| Crystal | Space group | Functional | Remark | Top optical phonon [cm⁻¹] |
|---|---|---|---|---|
| C20H20S2 | P-1 | r2SCAN+D3(BJ) | without LO-TO splitting | 3178 |
| Zr2Ti2BiSb | I4mm | HSE06 | without LO-TO splitting | 293 |